Calculated properties

Formula	Case	Functional	Remark	Energy of mixing from MoSe2 and MoS2 as such sheets [meV/atom]
Mo3Se2S4	sheet	r2SCAN+rVV10	doubtful: the cell and its end members may not have kept one structure	-2.062
Mo3SeS5	sheet	GGA-PBE	doubtful: the cell and its end members may not have kept one structure	-0.089
Mo$_{3}$Se$_{5}$S	2D slab	GGA-PBE	doubtful: the cell and its end members may not have kept one structure	0.033